{"compound": "breakdown of Ti(HF)NF already adsorbed on N/Ti-terminated TiN(100) into TiNF* and HF*", "method": "rev-vdW-DF2", "remark": "freeing the products takes more than this barrier; a reactant or product has no intact minimum", "Ti-F bond length in the transition state (breaking bond) [Å]": 3.52, "magnitude of the TS imaginary frequency with the slab atoms held fixed [1/cm]": 34, "net Bader charge of the adsorbate at the transition state [e]": -0.50, "ZPE difference between transition state and initial state [eV]": 0.01}